An O atom (bonded to 3 In and 1 Zn; 3.24 Å from the defect) at an O vacancy holding two H (charge 0; as two H on metals; the missing O was bonded to 3 In and 1 Zn; nearest metals In at 2.0 Å, In at 2.5 Å, Zn at 2.5 Å, In at 2.7 Å and In at 2.8 Å) in amorphous mixed oxide of indium, gallium and zinc in the atomic proportions 5:1:3 was studied in r2SCAN (remark: not checked against measurements; a learned potential made the glass; includes a lasting rearrangement of the glass; with the core hole its sign may differ), where its initial-state ΔBE(O 1s) vs. the O mean in the defect-free film equals 0.67 eV and its initial-state O 1s core-level binding energy shift relative to the same atom in the defect-free structure equals 0.33 eV.

Within HSE06 on r2SCAN geometries, a Ga atom (bonded to 5 O at 1.83 to 2.00 Å) in amorphous mixed oxide of indium, gallium and zinc in the atomic proportions 1:3:2 (defect-free quenched configuration #3) (remark: such values missed their lab check; a learned potential made the glass) is found to have a ⁷¹Ga quadrupole coupling C_Q (eQV_zz/h) of -11.9 MHz.

an isolated Rb⁰–Tc⁰ atom pair (in the lowest electronic state located) was studied in scalar-relativistic r2SCAN, where its highest occupied orbital eigenvalue εH at 2.4 Å equals -3.09 eV, its highest occupied orbital eigenvalue εH at 2.6 Å equals -3.07 eV and its highest occupied orbital eigenvalue εH at 2.8 Å equals -2.87 eV.

Within r2SCAN+rVV10, a free-standing (100) film of 6 cation layers cut from antipolar orthorhombic (Pbca) HfO2 (indexed on a 10.0 × 5.2 × 5.0 Å cell, with 1 × (O added as a peroxide) on each face per 26 Å² cell) (remark: not checked against measurements) is found to have a mean bond length of peroxide O bound to 2 cations (at the surface) of 2.21 Å and a mean Bader charge of peroxide O bound to 2 cations (at the surface) of -0.69 e.

Ir(MeCp)(cod) adsorbed on Ir(111) precovered with 1.2 (MeCp) per nm² (1.61 nm² cell, cod: 1,5-cyclooctadiene) was studied in RPBE//rev-vdW-DF2 (remark: the same calculation in rev-vdW-DF2 missed its lab check on clean surfaces; it binds differently on the clean surface), where its change in adsorbate binding energy from the clean surface (positive = weakened, negative = strengthened) equals 0.13 eV.

AlCl3 adsorbed on (110)-oriented, Al/Ni-terminated NiAl after prior adsorption of 7.5 Cl atoms per nm² (cell cross-section 0.94 nm^2) was studied in rev-vdW-DF2 (remark: this method missed its lab check on clean surfaces; the layer rearranges into a higher form than its reference, and a lower one may exist; an adsorbed state may be short-lived), where its E_ads (negative if bound) equals -0.50 eV and its change in adsorbate binding energy from the clean surface (positive = weakened, negative = strengthened) equals 1.19 eV.

the gas-phase reaction TeF → Te + F was studied in a collision-limit estimate on r2SCAN-D4//PBE0-D3(BJ) (remark: not checked against measurements; spin-orbit coupling is treated only roughly), where its upper bound on log10(k∞/s⁻¹) at 200 °C equals -23.1, its upper bound on log10(k∞/s⁻¹) at 300 °C equals -16.4 and its upper bound on log10(k∞/s⁻¹) at 400 °C equals -11.7.

A surface Ru atom (bonded to H and 9 Ru; level with the adsorbate-free surface's top heavy atom; one of 4 alike) beside reacted SiH3Cl (split into ClSi (on Ru) and 3 × H (on Ru)) on bare Ru(0001) slab (0.99 nm⁻² coverage) was studied in r2SCAN on r2SCAN+rVV10 geometries (remark: other products may be lower), where its Q_Bader of Ru (ground state) equals 0.02 e and its final-state Bader charge of Ru, including the core-hole charge equals -0.26 e.

Within r2SCAN-D4//ωB97X-D3(BJ), the electron-induced dipolar dissociation of gaseous MoO2Cl into Cl⁻ and MoO2⁺ (remark: not checked against measurements) is found to have a thermodynamic energy threshold E_thr at 0 K of 9.71 eV.

Ru migration by the vacancy mechanism in W2C (P-31m) (on W's site, paired with a vacancy of W) was studied in optB86b-vdW on r2SCAN geometries (remark: not checked against measurements; activation energies built on it missed their lab check), where its Em along [001] equals 2.88 eV, its upper bound on the 3D migration barrier equals 3.10 eV and its maximum saddle-point energy of the dopant-moving jumps, with the lowest dopant–vacancy pair as zero equals 2.28 eV.

an O-vacancy defect near the Hf0.5Zr0.5O2(100) (orthorhombic)/SiO2 (amorphous) interface (4.5 Å into the orthorhombic Hf0.5Zr0.5O2 layer from interface 1, coordinated by 2 Hf plus 1 Zr) was studied in HSE06 (remark: one site in one model), where its total spin magnetic moment (q = +1) equals 1 μB, its d_min(Zr-Hf) across the vacancy, q = +1 equals 3.68 Å and its Hirshfeld spin population of the most spin-polarized atom, Zr, charge state +1 equals 0.30 μB.

Within a collision-limit estimate on ωB97M(2)//PBE0-D3(BJ), the gas-phase reaction GaCl2(Me-amd) → GaCl2 + Me-amd (Me-amd: N,N'-dimethylacetamidinato) (remark: not checked against measurements) is found to have an upper bound on log10(k∞/s⁻¹) at 200 °C of -26.4, an upper bound on log10(k∞/s⁻¹) at 300 °C of -18.4 and an upper bound on log10(k∞/s⁻¹) at 400 °C of -12.7.

A surface Si atom (bonded to 3 O, and to C of the adsorbate; 1.4 Å below the adsorbate-free surface's top heavy atom) beside reacted GaMe3 (split into C2H6Ga (on O) and CH3 (on Si)) on dried amorphous SiO2 surface with strained, exposed Si and a free OH density of 1.4 nm⁻² (0.69 nm⁻² coverage) was studied in r2SCAN on r2SCAN+rVV10 geometries (remark: one small patch, and a learned potential made the glass; the surface is metastable, as it has a lower form; other products may be lower), where its Q_Bader of Si (ground state) equals 3.12 e and its final-state Bader charge of Si, including the core-hole charge equals 3.03 e.

gaseous TaF(OH) (name: fluoro(hydroxo)tantalum) was studied in PBE0-D3(BJ)//ωB97X-D3(BJ) (remark: the doublet is spin-contaminated, so the true gap may differ much; a ground state's spin is unsure), where its electronic energy of the doublet relative to the quartet equals 0.15 eV.

Within HSE06 on r2SCAN geometries, a Zn atom (bonded to 4 O; 2.78 Å from the defect) at interstitial H (charge -1; as a hydroxyl; nearest metals In at 2.5 Å, In at 2.6 Å, In at 2.7 Å, Zn at 2.8 Å and In at 2.8 Å) in amorphous mixed oxide of indium, gallium and zinc in the atomic proportions 3:1:1 (remark: such values missed their lab check; a learned potential made the glass; metals trap two of the electrons, and in HSE06 such forms are almost never as stable as charge +1; includes a lasting rearrangement of the glass) is found to have a ⁶⁷Zn quadrupolar coupling constant C_Q of 31.0 MHz.

AlB2-type MgB2 (No. 191) was studied in r2SCAN (VASP) (remark: not checked against measurements), where its ballistic-limit conductance per cross-sectional area, current crossing the (0001) plane equals 0.688 ×10¹⁵ S/m², its ballistic-limit conductance per cross-sectional area, current crossing the (10-10) plane equals 0.834 ×10¹⁵ S/m², its ballistic-limit conductance per cross-sectional area, current crossing the (11-20) plane equals 0.840 ×10¹⁵ S/m², its ballistic-limit conductance per cross-sectional area, current crossing the (10-11) plane equals 0.803 ×10¹⁵ S/m² and its average Sharvin conductance per unit area over all plane orientations equals 0.806 ×10¹⁵ S/m².